- In2SiO3 (No. 62): DFT-r2SCAN formation energy from the elements -2.0 eV atom⁻¹
- MnVSe3F (No. 12): r2SCAN+rVV10 formation energy from the elements -1.3 eV atom⁻¹